[DFT-PBEsol] CaRh₃Sn₂ (space group P6/mmm) (remark: doubtful): DOS near E_F (about ±0.2 eV) = 0.413 states/eV per atom
[DFT-PBEsol] RuCu₃Ga₅ (space group I4̄m2), under 5 GPa pressure (remark: doubtful): DOS near E_F (about ±0.2 eV) = 0.422 states/eV per atom
[TM] AuSnP (space group C2), on the lattice of AuSnAs (remark: doubtful: it relaxed to a cell whose proportions differ from the given one's by over 8%): DOS near E_F (about ±0.2 eV) = 0.148 states/eV per atom
[LAK] Ti₂Ta₂Nb₂C₃ (space group C2/m), (001)-plane biaxial strain: +0.75%: DOS near E_F (about ±0.2 eV) = 0.437 states/eV per atom
[DFT-PBEsol] TbTeF (space group P4/nmm): DOS near E_F (about ±0.2 eV) = 2.462 states/eV per atom, spin polarization P close to the Fermi level = -93.79 %, largest local spin magnetic moment μ_spin = 5.708 Bohr magnetons
[DFT-r2SCAN] Ti₃Ni₂In₃ (space group P6̄2m), in the Ti₃Rh₂In₃ lattice: DOS near E_F (about ±0.2 eV) = 0.592 states/eV per atom, spin polarization P close to the Fermi level = 7.57 %, largest local spin magnetic moment μ_spin = 0.398 Bohr magnetons
[r2SCAN+rVV10] KNi₂S₂ (space group I4/mmm): DOS near E_F (about ±0.2 eV) = 1.103 states/eV per atom
[DFT-PBEsol] TaV₃Ni₄ (space group Pmm2): DOS near E_F (about ±0.2 eV) = 0.790 states/eV per atom
[WC] Pt₃Ag (space group Pmm2): DOS near E_F (about ±0.2 eV) = 1.236 states/eV per atom, average electron speed at the Fermi level = 3.018 10⁵ m/s
[r2SCAN+rVV10] PtSnMoSe6 (space group P3m1): DOS near E_F (about ±0.2 eV) = 0.177 states/eV per atom
[DFT-PBEsol] Sc4RuPd2Zn (space group R-3m): DOS near E_F (about ±0.2 eV) = 0.558 states/eV per atom, G_VRH = 48.09 GPa, polycrystalline Young's modulus (Hill) = 127.0 GPa, elastic stiffness coefficient c11 = 183.6 GPa, elastic stiffness coefficient c12 = 91.72 GPa, elastic stiffness coefficient c13 = 80.70 GPa
[DFT-HSE06] CuCrTe2 (space group R-3m), at 8 GPa (remark: doubtful: it relaxed to a cell whose proportions differ from the given one's by over 8%): DOS near E_F (about ±0.2 eV) = 0.079 states/eV per atom, spin polarization P close to the Fermi level = 93.50 %, largest local spin magnetic moment μ_spin = 3.183 Bohr magnetons
[DFT-PBEsol] VNi₂Si (space group P2₁/m), under 20 GPa pressure: DOS near E_F (about ±0.2 eV) = 0.646 states/eV per atom
[DFT-PBEsol] Hg₂PbSiAs₄ (space group I4̄2m): DOS near E_F (about ±0.2 eV) = 0.226 states/eV per atom
[DFT-HSE06] PbGe3C2 (space group P3m1) (remark: doubtful): DOS near E_F (about ±0.2 eV) = 0.098 states/eV per atom
[DFT-r2SCAN] Hf6C3N (space group C2): DOS near E_F (about ±0.2 eV) = 0.376 states/eV per atom
[DFT-r2SCAN] TaV₇ (space group I4/mmm), [001]–[100] shear strain: +3%: DOS near E_F (about ±0.2 eV) = 1.677 states/eV per atom, strain-induced change in total energy = 0.408 meV atom⁻¹, τ_shear = 0.395 GPa
[DFT (LDA)] beta-Nb₂C, under 9 GPa pressure: DOS near E_F (about ±0.2 eV) = 0.445 states/eV per atom
[DFT-PBEsol] ordered Ta₀.₇₅Nb₀.₂₅C (space group Fmm2): DOS near E_F (about ±0.2 eV) = 0.813 states/eV per atom
[DFT (LDA)] Ba4Pd (space group Pm-3m): DOS near E_F (about ±0.2 eV) = 0.858 states/eV per atom, G_VRH = 8.11 GPa, polycrystalline Young's modulus (Hill) = 21.45 GPa, elastic stiffness coefficient c11 = 33.04 GPa, elastic stiffness coefficient c12 = 13.73 GPa, elastic stiffness coefficient c44 = 7.22 GPa
[DFT-r2SCAN] Fe3Ir (space group P63/mmc), -1.5% biaxial strain in the (0001) plane: DOS near E_F (about ±0.2 eV) = 1.174 states/eV per atom, mean in-plane normal stress in the tension-positive convention = -11.61 GPa
[DFT-r2SCAN] PbSnZn₂Te₄ (space group R3m): DOS near E_F (about ±0.2 eV) = 0.143 states/eV per atom
[r2SCAN+rVV10] WSnTe₄ (space group Cm): DOS near E_F (about ±0.2 eV) = 0.530 states/eV per atom
[DFT-r2SCAN] WCr₄ (space group I4/m): DOS near E_F (about ±0.2 eV) = 0.618 states/eV per atom